Calculations on one N2 molecule on free-standing nanoporous graphene (one C6 ring removed, 6 pore-edge C atoms replaced by O) (at the vdW adsorption minimum) with r2SCAN+rVV10 yield a distance of its centre of mass from the sheet's mid-plane of 2.22 Å, a lateral distance of its centre of mass from the defect's centre of 0.14 Å, an acute angle between the molecule's axis and the sheet's normal of 83 degrees, a Bader charge of the molecule of 0.00 e, a shortest distance from the molecule's N to the sheet's O of 3.15 Å and a N-N bond length in the molecule of 1.099 Å.

With DFT-r2SCAN, we obtain for an O atom (bonded to 2 In and 1 Ga; 2.78 Å from the defect) at an O vacancy holding two H (charge 0; as two H on metals; the missing O was bonded to 3 In and 1 Zn; nearest metals In at 2.1 Å, In at 2.3 Å, Zn at 2.3 Å, In at 2.4 Å and Zn at 2.9 Å) in amorphous-phase InGaZnO4 (remark: not checked against measurements; a learned potential made the glass; includes a lasting rearrangement of the glass; with the core hole its sign may differ) an initial-state O 1s binding-energy shift (relative to its element's mean in the defect-free film) of 0.10 eV and an initial-state O 1s binding-energy shift (relative to the same atom without the defect) of 0.28 eV.

With r2SCAN+rVV10, we obtain for GaN with dual cation substitution by Li (2.08%) and Zr (4.17%) in the layered-hexagonal (h-BN-type) phase, layers held planar (fully relaxed, single Ga45Zr2LiN48 SQS) an effective coordination number of N of 3.6 and a mean bond length of N of 1.948 Å.

Calculations on AlH(acac) adsorbed on Al/Ir-terminated IrAl(110) (acac: acetylacetonate) with rev-vdW-DF2 (remark: a bond is so stretched that an adsorbate may be little more than its pieces) yield a net Bader charge on the adsorbate of 1.10 e, a work function change on adsorption (one adsorbate per 1.02 nm²) of -1.72 eV and a highest harmonic wavenumber of the adsorbate of 3119 cm-1.